Simulation summary

According to r²SCAN, Ga2Se2Te in I41md, tetragonal ((100)-plane biaxial strain: +1%) has a hole mass (harmonic mean over directions) of 0.502 m_e, an energy relative to the unstrained cell of 0.893 meV/atom and a mean in-plane stress, positive in tension of 0.574 GPa.

According to LDA, Mg2NiO4 in Imma has a formation energy of -2.20 eV per atom.